Computed values

PBE+D3(BJ) predicts that GaVTe4 (P2/m) (-1.5% uniaxial strain along [001]) has a distance from V to its farthest first-shell neighbor of 2.709 angstrom.
LDA predicts that Al₄NiRhMo₂ (#166) (remark: without LO-TO splitting) has a highest Γ-point phonon frequency of 364 cm-1.
GFN1-xTB (tight binding) gives Ga4AlAs5 (Cm) (-2% uniaxial strain along [010]) an energy relative to the unstrained structure of 2.377 meV per atom and a longitudinal stress in uniaxial tension (+) or compression (−) of -1.669 GPa.
PBEsol gives La4O3S3 (P2/m) (at 3 GPa) a V/N of 20.3 Å³ per atom.
PBEsol gives lithium zinc thiophosphate (LiZnPS₄) (#82) ((001) biaxial strain, ε∥ = -4.5%, ε⊥ = 0) an energy relative to the unstrained structure of 19.80 meV per atom and a mean in-plane normal stress in the tension-positive convention of -3.600 GPa.
vdW-DF-C09 predicts that Cd₄S₃Te (#156) (biaxial ε∥ = -3.6%, (0001) plane) has a theoretical electronic band gap of 0.00 eV.
PBEsol predicts that NiCo₂Fe (#187) has a Fermi-surface average of vF of 2.576 10⁵ m/s, a spin polarization near the Fermi level of -61.39 % and a largest local magnetic moment (spin contribution) of 2.300 μB.
PBEsol predicts that SnGeS₂ (#9) (remark: doubtful: it includes the strain energy of another functional's geometry) has a formation energy from the elements of -0.40 eV per atom.
PET-MAD-S 1.6 (machine-learned potential) predicts that ScInNa₂F₆ (#225) has a wavenumber of the lowest-lying optical phonon at the Brillouin zone centre (negative if imaginary) of -131.9 cm-1.
r2SCAN gives Nb₂Mo₂CN₃ (#139) (at 10 GPa) a D(E) averaged from about 0.2 eV below to about 0.2 eV above EF of 0.544 states/eV per atom.
LDA predicts that SnSi₃C₂Ge₂ (#156) (biaxial ε∥ = +2%, (0001) plane) has a D(E) averaged from about 0.4 eV below to about 0.4 eV above EF of 0.119 states/eV per atom, an energy relative to the unstrained structure of 9.558 meV per atom and a mean in-plane normal stress in the tension-positive convention of 4.647 GPa.
PBEsol predicts that In₂AgLiSe₄ (#82) has a hole effective mass (harmonic mean over directions) of 0.271 mₑ.
MACE-MPA-0 (machine-learned potential) gives Nb₂CaBaO₆ (#123) (remark: without LO-TO splitting) a highest Γ-point phonon frequency of 620 cm-1.
PET-OMAD-S+D3(BJ) (machine-learned potential) predicts that stannic fluoride (SnF₄) (#139) (biaxial ε∥ = +0.8%, (001) plane) has an energy relative to the unstrained structure of 1.464 meV per atom and a mean in-plane normal stress in the tension-positive convention of 2.172 GPa.
r2SCAN+D3(BJ)-ATM predicts that HfNF (#216) has a CBM effective mass of 1.17 mₑ.
MACE-MPA-0 (machine-learned potential) predicts that Rh5Ga2As (Pbam) (+1.5% biaxial strain in the (100) plane) has an energy relative to the unstrained structure of 4.992 meV per atom and a mean in-plane normal stress in the tension-positive convention of 3.643 GPa.